First-principles data

With r2SCAN+rVV10, we obtain for monoclinic P21/c Hf0.5Zr0.5O2 doped with 9.38% Ce on the cation sites (zero external stress, random alloy modelled by one Zr15Hf14Ce3O64 SQS) an effective coordination number of Ce of 6.7, a mean bond length of cerium atoms of 2.251 Å, an effective coordination number of Hf of 6.7, a mean bond length of hafnium atoms of 2.132 Å, an effective coordination number of Zr of 6.7 and a mean bond length of zirconium atoms of 2.145 Å.

With PBEsol + defect scattering theory, we obtain for Ca_Ta in tantalum metal (Ta) (Im-3m) a dilute-limit defect resistivity per at.% of 5.43 μΩ cm per at.%.

Calculations on Ti(C2H4)(CH3)Cl2 adsorbate on Al-terminated γ-TiAl (110) with rev-vdW-DF2 yield a maximum Ti–Cl bond distance in the adsorbate of 2.49 Å.

With HSE06 hybrid DFT, we obtain for Co_Ga in gallium(III) nitride (GaN) (charge -1, spin 3/2, about C3v symmetry, nucleus: Ga with 4 N at 1.95 to 1.97 Å, 5.17 Å from the atom with the most spin) (remark: the isotropic part lacks core polarization) a gallium-69 contact hyperfine constant of -0.89 MHz and an axial hyperfine coupling constant b of ⁶⁹Ga (with A∥ = a + 2b) of 0.14 MHz.

Calculations on Tl substituting for Ge at the I3-type (T2) stacking fault on the (0001) plane of germanium (Ge) (P6_3/mmc) (-1 charge state, referenced to the corresponding site in the bulk) with HSE06 on r2SCAN geometries (VASP) (remark: not checked against measurements) yield a relative energy of the site with local hexagonal stacking at a distance of 1.2 Å from the middle of the fault of -0.005 eV and a segregation energy in a cubic-stacked layer 2.1 Å from the fault centre of 0.036 eV.

With unimolecular rate theory on r2SCAN-D4//PBE0-D3(BJ), we obtain for gaseous Al(C2H5)2Cl (10 Pa in 100 Pa of N2) (remark: the same calculation in ωB97M-V missed its lab check on main-group rates) a log10(k_tot/s⁻¹) for one-step unimolecular decomposition at 100 °C of -4.6, a log10(k_tot/s⁻¹) for one-step unimolecular decomposition at 200 °C of -0.9, a log10(k_tot/s⁻¹) for one-step unimolecular decomposition at 300 °C of 1.6, a log10(k_tot/s⁻¹) for one-step unimolecular decomposition at 400 °C of 3.3 and a temperature at which the overall one-step unimolecular dissociation rate reaches 0.01 s⁻¹ of 165 °C.

Calculations on the reaction Mo(NtBu)2(NMe2)2 → Mo(NtBu)(NMe2)2* + NtBu* (Mo(NtBu)2(NMe2)2 = bis(tert-butylimido)bis(dimethylamido)molybdenum) on bare C54-TiSi2(001) (1.57 nm² cell, gas at 10 Pa) with transition-state theory on rev-vdW-DF2//r2SCAN+rVV10 (remark: this method missed its lab check on sticking probabilities; a lower path may exist; includes a rearrangement of the surface; other bonds change too; the adsorbed molecule has a nearly broken bond; the slab has a lower form; with estimated vibrations) yield a log10(net TOF / s⁻¹) at 150 °C, without competing reactions of 4.2, a log10(net TOF / s⁻¹) at 250 °C, without competing reactions of 4.1, a log10(net TOF / s⁻¹) at 350 °C, without competing reactions of 4.1 and a log10(net TOF / s⁻¹) at 450 °C, without competing reactions of 4.0.

Calculations on an O atom (bonded to 2 In and 1 Ga; 2.93 Å from the defect) at an O vacancy holding two H (charge 0; as two H on metals; the missing O was bonded to 3 In; nearest metals In at 1.7 Å, In at 2.3 Å, In at 2.3 Å, In at 3.1 Å and In at 3.6 Å) in amorphous InGaZnO_x (In/Ga/Zn molar ratio 10/1/1) with r2SCAN meta-GGA (remark: such values missed their lab check; a learned potential made the glass) yield a ¹⁷O quadrupolar coupling constant C_Q of 4.83 MHz and an EFG asymmetry parameter η of 0.62.

With scalar-relativistic r2SCAN, we obtain for the Ca + Au system (two neutral atoms in free space) (energy: CM frame, scattering: classical, potential: repulsive part, state: lowest found) (remark: not checked against measurements) a momentum transfer cross-section σ_mt at a collision energy of 100 eV of 4.39 Å², a momentum transfer cross-section σ_mt at a collision energy of 300 eV of 2.77 Å², a momentum transfer cross-section σ_mt at a collision energy of 1000 eV of 1.54 Å² and a momentum transfer cross-section σ_mt at a collision energy of 3000 eV of 0.812 Å².

With r2SCAN+rVV10, we obtain for m-phase ZrO2 (P21/c) containing gallium at 6.25% and tantalum at 6.25% of all cations (zero external stress, random alloy modelled by one Zr28Ga2Ta2O64 SQS) (remark: not checked against measurements) a theoretical E_g (counting any defect levels) of 4.0 eV.

With rev-vdW-DF2, we obtain for the bond scission of adsorbed H2O that gives OH* and H* on copper (111) (remark: this method missed its lab check) a forward activation barrier from the adsorbed reactant of 1.24 eV and a saddle-point energy with respect to the gaseous reactant of 0.93 eV.

Calculations on tetragonal (P42/nmc) HfO2 with Ta on 6.25% of the cation sites and N on 3.12% of the anion sites (stress-free, one quasi-random Hf30Ta2O62N2 cell) with r2SCAN+rVV10 (remark: the tetragonal cell is distorted, and is tetragonal only on average) yield a ⟨Z*⟩ of Ta of 5.96 e, a ⟨Z*⟩ of Hf of 5.23 e, a ⟨Z*⟩ of O of -2.62 e and a ⟨Z*⟩ of N of -3.14 e.

With ωB97X-D3(BJ), we obtain for gaseous W(CO)2 (name: dicarbonyltungsten) a tungsten–carbon distance (centre to ligand) of 1.908 Å and a θ_C-W-C of 75 °.

With LAK on r2SCAN geometries, we obtain for an O atom (bonded to 2 In and 2 Ga; 3.37 Å from the defect) at an O vacancy (charge +2; the missing O was bonded to 2 In and 1 Ga; nearest metals In at 2.4 Å, In at 2.5 Å, Ga at 2.9 Å, Ga at 3.0 Å and Zn at 3.1 Å) in reduced-density amorphous InGaZnO4 (ρ = 5.53 g cm⁻³) (remark: such values missed their lab check; a learned potential made the glass) a ¹⁷O quadrupolar coupling constant C_Q of 3.05 MHz.

With PBEsol + Landauer transport, we obtain for the Si-terminated fluorite CoSi2(111) / 27.8 O atoms per nm² / Si-terminated fluorite CoSi2(111) junction (listed from the bottom up, close-packed rows parallel, the two leads aligned) (remark: the same calculation in r2SCAN missed its lab check on sharp joins of pure metals; an idealized interface; may not be converged; tunneling, so only an order of magnitude; a lower structure may exist) a Sharvin-corrected specific resistance of 12000 fΩ m², a mean electron reflectivity of 100 % and an area-normalised Landauer conductance, G/A of 8.355e-05 ×10¹⁵ S/m².

Calculations on the SiH3OCH(CH2N(CH3)2)(CH3) adsorbate on Ni–Si-terminated NiSi(111) with detailed balance with unit sticking on r2SCAN+rVV10//rev-vdW-DF2 (remark: the same calculation in rev-vdW-DF2 missed its lab check on binding energies; some starts fell apart, so it may be short-lived) yield a log10 k_des (s⁻¹) at 200 °C of 5.0, a log10 k_des (s⁻¹) at 300 °C of 7.2 and a log10 k_des (s⁻¹) at 400 °C of 8.8.

Calculations on MoOCl4 adsorbed on amorphous MoO3 with 4.1 × 10¹⁴ OH/cm² (model of Mo native oxide) (supercell area of 1.46 nm²) with transition-state theory on HSE06-D3(BJ)//r2SCAN+rVV10 (remark: not checked against measurements; one patch of a glass that a learned potential made) yield an Arrhenius parameter E_a of molecular desorption at 250 °C of 0.87 eV, a log10 of the rate coefficient for molecular desorption in s⁻¹ at 150 °C of 6.7, a log10 of the rate coefficient for molecular desorption in s⁻¹ at 250 °C of 8.7, a log10 of the rate coefficient for molecular desorption in s⁻¹ at 350 °C of 10.0 and a log10 of the rate coefficient for molecular desorption in s⁻¹ at 450 °C of 10.9.

With r2SCAN+rVV10, we obtain for a 3-atom W cluster on bare bixbyite In2O3(111) (energetically lowest form found, including reactive binding to the surface) (remark: may include a change of the surface itself; it reacts with the surface, and a lower structure may well be missing) a shortest intracluster W–W distance of 2.52 Å, a shortest bond length to surface O of 1.70 Å, a Σq_Bader over the cluster atoms of 4.10 e, a μ_spin(cluster), Hirshfeld of 0.0 Bohr magnetons and a binding energy of the cluster to the surface, relative to the free cluster in the same frozen geometry (positive if bound) of 15.53 eV.

Calculations on the etch step HCl(g) → Cl (on 1 Al) + H (on 1 O) (HCl splitting its H-Cl bond, starting over Al and O) on amorphous Al2O3 with 7.2 F per nm² (1.11 nm² cell) with transition-state theory on HSE06-D3(BJ)//r2SCAN+rVV10 (remark: not checked against measurements; a lower path may exist; a surface atom is also pulled from its site; one patch of a glass that a learned potential made; the surface is metastable, as it has a lower form) yield a log₁₀[r(1 Torr, 250 °C)/s⁻¹] for reaction from the gas phase (r per free site) of 4.8, a log₁₀[r(1 Torr, 600 °C)/s⁻¹] for reaction from the gas phase (r per free site) of 4.0, a log₁₀ of the surface reaction rate constant k (s⁻¹) from the adsorbed state at 25 °C of 6.1, a log₁₀ of the surface reaction rate constant k (s⁻¹) from the adsorbed state at 250 °C of 9.1 and a log₁₀ of the surface reaction rate constant k (s⁻¹) from the adsorbed state at 600 °C of 10.7.

With HSE06 hybrid DFT, we obtain for Si_2O≡Si dangling bond near the interface in Si(001)/SiO2/HfO2 (0.6 Å into the Si from interface 1, the upper (001) face of Si against SiO2, total charge 0, reaction: Si-H + HCl → Si-Cl + H2) (remark: one path at one site in one model; the products have a lower arrangement; not checked against measurements) a final-state energy relative to the isolated neutral passivated site and gas-phase HCl of 0.29 eV.

With DFT (PBEsol), we obtain for Mo self-diffusion along the Σ5 (001) twist grain boundary in bcc Mo (remark: the same calculation in r2SCAN missed its lab check) a Q = E_f + E_m along [310] (E_f = 0 if no defect must form) of 1.94 eV, a Q = E_f + E_m along [-130] (E_f = 0 if no defect must form) of 1.94 eV and an activation energy in the easiest direction minus the bulk value of -2.28 eV.

With r2SCAN+rVV10, we obtain for Si2Cl6 on unpassivated, bare W(110) (molecularly adsorbed at 0.88 per nm²) (remark: at best metastable, as a reacted form is lower in r2SCAN+rVV10) a Q_Bader(adsorbate), net of -0.29 e and a Δφ upon adsorption of -1.09 eV.

Calculations on the coincidence interface of NiAl(110) with O-terminated α-quartz SiO2(0001) (matched at 15:8 surface cells, rotated by 30°, SiO2 strained by 2.9% and 0.8%) with DFT (PBEsol) (remark: not checked against measurements; an idealized interface; a lower structure may exist; the partner has distorted; the bare oxygen-rich face may have a lower form; its electronic or magnetic state is unsure) yield a W_sep for cleavage within the NiAl, interfacial NiAl layer left on the interface of 3.55 J/m2.

Calculations on the reaction Si-CH3 + HBr → Si-Br + CH4 of one molecule with one Si-CH3 bond in low-k organosilicate glass (SiCOH) with a 2:3 CH3:Si ratio (Si27C18O45H54 supercell) (single site chosen for a low-energy transition state: bond length 1.85 Å, Si under attack with 3 O and 1 C neighbors, departing C with 3 H and 1 Si neighbors and angles to the bond of 110°, 111° and 112°) with r2SCAN+rVV10 (remark: this method missed its lab check on reaction energies; the glass is a bond-switching model) yield a free energy change of the reaction at 25 °C with the by-product evolved as gas and every gaseous species at 1 bar of -0.97 eV, a free energy change of the reaction at 400 °C with the by-product evolved as gas and every gaseous species at 1 bar of -0.93 eV and a free energy change of the reaction at 900 °C with the by-product evolved as gas and every gaseous species at 1 bar of -0.84 eV.